Simulation summary

When Lu4Rh7As6 in No. 229 is calculated with r²SCAN, the magnetic moment per atom is 0.00 μB/atom.
When YbTe in No. 216 is calculated with GGA-PBE, the magnetic moment per atom is 0.00 μB/atom.
We ran r2SCAN+rVV10 on Ag2EuSiSe4 in No. 23 and found that its atomic volume is 24.1 Å³ per atom.
We ran r2SCAN+U on CsZnFeF6 in No. 74 and found that its largest atomic magnetic moment is 4.07 μ_B, its Js is 0.00 T and its energy advantage of parallel spin alignment over the best alternative arrangement is -35 meV per magnetic atom.
When MgIr2 in No. 227 is calculated with r²SCAN, the shear elastic modulus is 77.4 GPa and the E is 207 GPa.
When Li2PdGa in No. 216 is calculated with r²SCAN, the calculated density is 5.71 g/cm³, the energy relative to the most stable decomposition products is -22 meV atom⁻¹, the E_coh is 3.06 eV/atom and the DOS at the Fermi level is 0.34 per eV per atom.
When Ca4Mn2As2Te3 in P-3m1 is calculated with r²SCAN, the magnetic moment per atom is 0.00 μB/atom.
When Ge4S3Cl2 in No. 164 is calculated with rev-vdW-DF2, the atomic volume is 21.7 Å³ per atom.
When TlBa2TaO6 in No. 225 (species: O2, start: crystal) is calculated with GGA-PBE, the energy cost of O2 loss is 1.67 eV per molecule and the first-step weight loss due to O2 release is 1.6 %.
We ran GGA-PBE on zircon ThGeO4 (without spin polarization) and found that its formation enthalpy is -2.77 eV/atom.
As measured, CaSO4 (CaSO4 II (anhydrite), Cmcm) has a density of 2.96 g/cm³. As measured, CaSO4 (Cmcm) has a cohesive energy of 4.9883 eV per atom (298 K, standard enthalpy of atomisation). We ran r²SCAN on CaSO4 in No. 132 and found that its calculated density is 2.82 g/cm³, its energy relative to the most stable decomposition products is 205 meV atom⁻¹ and its E_coh is 4.92 eV/atom.
When K2LaNpO6 in No. 225 is calculated with r²SCAN, the calculated density is 5.39 g/cm³, the energy relative to the most stable decomposition products is 27 meV atom⁻¹ and the E_coh is 5.52 eV/atom.
When RbRhO2 in No. 166 is calculated with GGA-PBE, the formation enthalpy is -0.95 eV/atom.
We ran r2SCAN+U on CaCoTc2O6 in Pc and found that its largest atomic magnetic moment is 2.55 μ_B, its Js is 0.32 T and its energy advantage of parallel spin alignment over the best alternative arrangement is -154 meV per magnetic atom.
We ran r²SCAN on V2Rh6B in No. 225 and found that its formation enthalpy is -0.38 eV/atom.
We ran r2SCAN+rVV10 on α-SrSi2 and found that its magnetic moment per atom is 0.00 μB/atom.
We ran r2SCAN+U on SrLaTi2O6 in No. 44 and found that its computed band gap is 0.00 eV.
When V2MnSi6 in C222 is calculated with r²SCAN, the B0 is 182 GPa.
We ran r2SCAN+rVV10 on Cu3BrCl2 in No. 119 and found that its magnetic moment per atom is 0.00 μB/atom.
We ran optB86b-vdW on TeBr in No. 12 and found that its magnetic moment per atom is 0.00 μB/atom.
We ran GGA-PBE on Eu2MgWO6 in P21/c and found that its calculated density is 8.07 g/cm³, its energy relative to the most stable decomposition products is -37 meV atom⁻¹ and its E_coh is 6.00 eV/atom.
We ran a learned potential, which relaxed it where DFT didn't on Li2OsO4 in No. 109 and found that its MLIP-optimized volume is 9.22 Å³ per atom, its formation energy from geometry optimization with a machine learning interatomic potential alone is -1.540 eV/atom and its distance to the convex hull for the structure optimised solely with a machine-learnt potential is 32 meV atom⁻¹.
We ran r2SCAN+D4 on PH2Cl in No. 62 and found that its magnetic moment per atom is 0.00 μB/atom.
When Rb2PdCl4 in P4/mmm is calculated with GGA-PBE, the magnetic moment per atom is 0.00 μB/atom.
We ran PBEsol+DMFT at 600 K on Tl2Mn3Br8 in No. 166 and found that its magnetic-ion share of the DOS at whichever edge of that gap has the smaller share is 1 %.
We ran r2SCAN+U on NbVO4 in No. 65 and found that its formation enthalpy is -2.80 eV/atom.
We ran r2SCAN+rVV10 on MnNiBe2 in No. 123 and found that its energy advantage of parallel spin alignment over the best alternative arrangement is -32 meV per magnetic atom.
We ran HSE on CuZnGaS3 in No. 20 and found that its computed minimum direct band gap is 2.38 eV.
We ran HSE on RbAuF4 in No. 127 and found that its computed band gap is 4.69 eV.
We ran r²SCAN on perovskite RbMnF3 and found that its μ_0M (r2SCAN) is 0.00 T.
When Lu5Rh3 in No. 193 is calculated with r²SCAN, the calculated density is 11.43 g/cm³, the energy relative to the most stable decomposition products is 26 meV atom⁻¹, the E_coh is 5.54 eV/atom and the DOS at the Fermi level is 0.60 per eV per atom.
When Li2BaSn2N4 in No. 12 is calculated with r²SCAN, the computed band gap is 1.90 eV.